Within r²SCAN, zinc diffusion via vacancies in Al<sub>3</sub>Ni<sub>2</sub> (P-3m1, #164) (replacing nickel, with a nickel-site vacancy as its partner) is found to have a Bader charge of Zn (at the transition state) of -1.58 e, a magnetic moment of Zn (at the transition state) of 0 μB, a relaxation volume (at the transition state) of 10.1 Å³, a shortest Zn-Al distance (at the transition state) of 2.46 Å and a shortest Zn-Ni distance (at the transition state) of 2.65 Å.
Within r²SCAN, Zn on C's site in Ta2C (P-3m1) is found to have a Bader charge of Zn of -1.12 e, a magnetic moment of Zn of 0 μB, a relaxation volume of 11.2 Å³ and a shortest Zn-Ta distance of 2.38 Å.
one zinc atom on free-standing monolayer 1H-MoSe<sub>2</sub> with oxygen in place of one selenium of the upper face (adatom arriving from the upper side, at its relaxed position) was studied in r2SCAN+rVV10, where its Bader charge of Zn equals 0.22 e, its Hirshfeld moment of Zn equals 0.00 μB, its net spin moment equals 0.0 μB and its shortest Zn-O distance equals 2.24 Å.
Within r²SCAN, interstitial zinc diffusion in columbium (Im-3m, #229) is found to have a Bader charge of Zn (in the lowest state) of -0.98 e, a magnetic moment of Zn (in the lowest state) of 0 μB, a relaxation volume (in the lowest state) of 21.6 Å³ and a shortest Zn-Nb distance (in the lowest state) of 2.35 Å.